amorphous InGaZnO₄, O atom (neighbours Ga at 1.94 Å (which has 5 O), In at 2.08 Å (6 O), Zn at 2.12 Å (5 O), In at 2.39 Å (6 O); 2.18 Å from the defect) at an O vacancy (charge +2; the missing O was bonded to 1 In and 3 Zn; nearest metals Zn at 2.0 Å, Zn at 2.1 Å, In at 2.3 Å, Zn at 2.6 Å and In at 3.2 Å)
functional: r2SCAN with half a core hole
remark: such values missed their lab check; a learned potential made the glass
O K-edge onset energy relative to that of the same atom in the defect-free cell: 0.08 eV
O K-edge absorption centroid shift relative to the same atom without the defect: 0.05 eV